Simulation summary

Task: estimate the r2SCAN result for Y2Ga3Si2 (yttrium gallium silicide) (space group C2/m).
Answer: nearest neighbours (Si–Si) 2.33 Å, nearest neighbours (Ga–Si) 2.60 Å and nearest neighbours (Y–Si) 2.91 Å

Q: What does r2SCAN give for AgCdAlF6 (silver cadmium aluminum fluoride) (space group P-31c)?
A: The nearest neighbours (Al–F) is 1.82 Å, the nearest neighbours (Cd–F) is 2.24 Å and the nearest neighbours (Ag–F) is 2.47 Å.

Q: What does r2SCAN give for Y2Pd3CuSi4 (space group P-4m2)?
A: The nearest neighbours (Pd–Si) is 2.41 Å, the nearest neighbours (Cu–Si) is 2.43 Å and the nearest neighbours (Y–Si) is 3.12 Å.

Q: What does r2SCAN give for NiPt3Ge2 (space group Ibam)?
A: The nearest neighbours (Pt–Ge) is 2.40 Å and the nearest neighbours (Ni–Ge) is 2.41 Å.

Task: estimate the r2SCAN result for the Pd-Mn-In compound Pd2MnIn (space group P4/mmm).
Answer: nearest neighbours (Pd–In) 2.77 Å and nearest neighbours (Pd–Mn) 2.77 Å

Task: estimate the r2SCAN result for the Hf-Zn-Al compound Hf6ZnAl2 (space group P-62m).
Answer: nearest neighbours (Hf–Zn) 2.70 Å and nearest neighbours (Hf–Al) 2.90 Å

Task: estimate the r2SCAN result for Ca5Pd2Ge (space group I4/mcm).
Answer: nearest neighbours (Pd–Pd) 2.69 Å, nearest neighbours (Ca–Pd) 3.01 Å and nearest neighbours (Ca–Ge) 3.24 Å

Task: estimate the r²SCAN+rVV10 result for CsPbBiI6 (cesium lead bismuth iodide) (space group P312).
Answer: nearest neighbours (Bi–I) 3.09 Å, nearest neighbours (Pb–I) 3.22 Å and nearest neighbours (Cs–I) 3.75 Å